DFT results

surface reaction HCOOH_ads → CHOH_ads + O_ads on Mo(110) with 2.7 × 10¹⁴ cm⁻² of preadsorbed CH2CHCH2, 1.12 nm² cell by harmonic transition-state theory on r²SCAN+rVV10//rev-vdW-DF2 (remark: the same calculation in rev-vdW-DF2 missed its lab check on clean surfaces' barriers) => log10 of the forward rate constant in s⁻¹ (200 °C) 8.7, log10 of the forward rate constant in s⁻¹ (300 °C) 9.5, log10 of the forward rate constant in s⁻¹ (400 °C) 10.0
reaction Ir(C2H4)2(Cp)* → Ir(C2H4)(Cp)* + C2H4* on Ir(211) precovered with 7.7 CO per nm², 1.82 nm² cell by harmonic transition-state theory on r²SCAN+rVV10//rev-vdW-DF2 (remark: the same calculation in rev-vdW-DF2 missed its lab check on clean surfaces' barriers; may be too fast, as any rise to the separated fragments isn't counted) => log10 of the forward rate constant in s⁻¹ (200 °C) 11.8, log10 of the forward rate constant in s⁻¹ (300 °C) 12.0, log10 of the forward rate constant in s⁻¹ (400 °C) 12.2
reaction Rh(Cp)* → Rh* + (Cp)* on Rh(211) by harmonic transition-state theory on rev-vdW-DF2 (remark: this method missed its lab check on barriers; an adsorbate's ring lies on the surface, and has nearly left its metal) => log10 of the forward rate constant in s⁻¹ (200 °C) 8.0, log10 of the forward rate constant in s⁻¹ (300 °C) 8.8, log10 of the forward rate constant in s⁻¹ (400 °C) 9.4
reaction Ru(CH2CHCH2)2(cod)* → Ru(CH2CHCH2)2* + cod* on Ru(0001) precovered with 1.9 CH2CHCH2 per nm², 1.59 nm² cell, cod: 1,5-cyclooctadiene by harmonic transition-state theory on optB88-vdW//rev-vdW-DF2 (remark: the same calculation in rev-vdW-DF2 missed its lab check on clean surfaces' barriers; DFT didn't follow the whole path; the saddle is mainly another motion than the bond's breaking; may be too fast, as any rise to the separated fragments isn't counted) => log10 of the forward rate constant in s⁻¹ (200 °C) -7.0, log10 of the forward rate constant in s⁻¹ (300 °C) -3.2, log10 of the forward rate constant in s⁻¹ (400 °C) -0.5, log10 of the reaction probability per collision from the gas (300 °C, if the layer doesn't block it) -8.5
the reaction SiH2Cl2* → SiHCl2* + H* on Si-terminated CoSi2(111) precovered with 1.3 iPr-amd per nm², 1.49 nm² cell, iPr-amd: N,N'-diisopropylacetamidinate by harmonic transition-state theory on RPBE//rev-vdW-DF2 (remark: the reactant is unbound in this method, so this means little) => log10 of the forward rate constant in s⁻¹ (200 °C) -4.8, log10 of the forward rate constant in s⁻¹ (300 °C) -1.9, log10 of the forward rate constant in s⁻¹ (400 °C) 0.2
step CH3CCHCCH2* → CH2CCH* + CH3C* on the θ phase of CuAl2, (101) facet, Al/Cu-terminated by harmonic transition-state theory on r²SCAN+rVV10//rev-vdW-DF2 (remark: the same calculation in rev-vdW-DF2 missed its lab check on barriers; the surface itself rearranges; a much lower path may exist) => log10 of the forward rate constant in s⁻¹ (200 °C) -5.8, log10 of the forward rate constant in s⁻¹ (300 °C) -2.5, log10 of the forward rate constant in s⁻¹ (400 °C) -0.2, log10 of the backward rate constant in s⁻¹ (300 °C, per site at unit coverages) 3.8
reaction Ru(Me-amd)* → Ru* + Me-amd* on Al/Ru-terminated RuAl(110), Me-amd: N,N'-dimethylacetamidinate by harmonic transition-state theory on rev-vdW-DF2 (remark: this method missed its lab check on barriers) => log10 of the forward rate constant in s⁻¹ (200 °C) 4.2, log10 of the forward rate constant in s⁻¹ (300 °C) 5.4, log10 of the forward rate constant in s⁻¹ (400 °C) 6.3, log10 of the backward rate constant in s⁻¹ (300 °C, per site at unit coverages) 7.9
the reaction AlCpI2* → AlI2* + (Cp)* on Al/Cu-terminated η2-CuAl(001) (axes b < c < a) by harmonic transition-state theory on optB88-vdW//rev-vdW-DF2 (remark: the same calculation in rev-vdW-DF2 missed its lab check on barriers; an adsorbate's ring lies on the surface, and has nearly left its metal) => log10 of the forward rate constant in s⁻¹ (200 °C) 1.9, log10 of the forward rate constant in s⁻¹ (300 °C) 3.9, log10 of the forward rate constant in s⁻¹ (400 °C) 5.3
elementary step Al(CH2CHCH2)Cl2* + * → Al(CH2CHCH2)Cl* + Cl* on NiAl(100) with Al termination by harmonic transition-state theory on rev-vdW-DF2 (remark: this method missed its lab check on barriers) => log10 of the forward rate constant in s⁻¹ (200 °C) 12.1, log10 of the forward rate constant in s⁻¹ (300 °C) 12.3, log10 of the forward rate constant in s⁻¹ (400 °C) 12.3, log10 of the backward rate constant in s⁻¹ (300 °C, per site at unit coverages) 10.3, log10 of the reaction probability per collision from the gas (300 °C) 0.0
SiCl4* → SiCl3* + Cl* step on Si-terminated t-MoSi2(112) at a N(CH3)2 precoverage of 4.0 nm⁻², 1.24 nm² cell by harmonic transition-state theory on r²SCAN+rVV10//rev-vdW-DF2 (remark: the same calculation in rev-vdW-DF2 missed its lab check on clean surfaces' barriers; the barrier may be too low, as DFT didn't follow the whole path; may be too fast, as any rise to the separated fragments isn't counted) => log10 of the forward rate constant in s⁻¹ (200 °C) 2.2, log10 of the forward rate constant in s⁻¹ (300 °C) 4.1, log10 of the forward rate constant in s⁻¹ (400 °C) 5.5, log10 of the reaction probability per collision from the gas (300 °C, if the layer doesn't block it) -8.4
reaction Hf(cyclo[CCHCHCHCH])CpCl* → Hf(cyclo[CCHCHCHCH])(Cp)* + Cl* on Hf/N-terminated HfN(100) by harmonic transition-state theory on r²SCAN+rVV10//rev-vdW-DF2 (remark: the same calculation in rev-vdW-DF2 missed its lab check on barriers) => log10 of the forward rate constant in s⁻¹ (200 °C) 1.7, log10 of the forward rate constant in s⁻¹ (300 °C) 3.5, log10 of the forward rate constant in s⁻¹ (400 °C) 4.8, log10 of the backward rate constant in s⁻¹ (300 °C, per site at unit coverages) 4.8